First-principles data

| formula | symmetry | case | functional | d_min(B–N) at the defect [Å] |
|---|---|---|---|---|
| wurtzite GaN | P63mc | B on Ga's site next to Cd on Ga's site, charge -1, C1 symmetry | PBEsol at r²SCAN's lattice | 1.580 |